{"compound": "Zr2AuAg", "space_group": "No. 65", "method": "PET-OMat-S (machine-learned potential)", "bulk modulus K [GPa]": 100}
{"compound": "RbLiHgSe2", "space_group": "No. 119", "method": "PET-OMAD-S (machine-learned potential)", "bulk modulus K [GPa]": 24}
{"compound": "Sr2SiO4", "space_group": "No. 70", "method": "rigid-ion Morse (force field)", "bulk modulus K [GPa]": 70}
{"compound": "TiMoN", "space_group": "No. 129", "method": "HSE06 hybrid DFT", "bulk modulus K [GPa]": 276}
{"compound": "HfZn2Sb", "space_group": "No. 119", "method": "MACE-MPA-0 (machine-learned potential)", "bulk modulus K [GPa]": 109}
{"compound": "InAl4P3As2", "space_group": "No. 119", "method": "DFT-LDA", "bulk modulus K [GPa]": 79}
{"compound": "CuScTe2", "space_group": "I-42d", "method": "GGA-PBEsol", "bulk modulus K [GPa]": 52}
{"compound": "SnGeSe4", "space_group": "No. 112", "method": "GGA-PBEsol", "bulk modulus K [GPa]": 21}
{"compound": "Ti4AgSiN2", "space_group": "No. 187", "method": "GGA-PBEsol", "bulk modulus K [GPa]": 175}
{"compound": "CdHg2ZnTe3S", "space_group": "No. 8", "method": "GGA-PBEsol", "bulk modulus K [GPa]": 47}
{"compound": "Cu2ZnPbS2Se2", "space_group": "No. 42", "method": "PET-OMat-S (machine-learned potential)", "bulk modulus K [GPa]": 58}
{"compound": "In4NPAs2", "space_group": "No. 115", "method": "GGA-PBEsol", "bulk modulus K [GPa]": 71}
{"compound": "GaAlAsN", "space_group": "P3m1", "method": "r2SCAN meta-GGA", "bulk modulus K [GPa]": 101}
{"compound": "Mg2Y3Hf", "space_group": "P4/mmm", "method": "GGA-PBEsol", "bulk modulus K [GPa]": 48}
{"compound": "PtPdCo4", "space_group": "No. 216", "method": "EAM (force field)", "bulk modulus K [GPa]": 208}
{"compound": "CaSr3S4", "space_group": "P4/mmm", "method": "GGA-PBEsol", "bulk modulus K [GPa]": 55}